DFT results

[r2SCAN] amorphous InGaZnO4 generated with a cooling rate of 3 K/ps, Zn atom (bonded to 4 O; 3.26 Å from the defect) at an O vacancy holding one H (charge -1; as H on metal; the missing O was bonded to 2 Ga and 1 Zn; nearest metals Ga at 1.6 Å, Zn at 1.7 Å, Ga at 2.1 Å, Ga at 3.1 Å and Zn at 3.5 Å) (remark: such values missed their lab check; a learned potential made the glass; it may ionize in a larger cell; metals trap two of the electrons, and in HSE06 such forms are almost never as stable as charge +1): ⁶⁷Zn quadrupole coupling C_Q (eQV_zz/h) = -19.0 MHz, EFG asymmetry parameter η = 0.66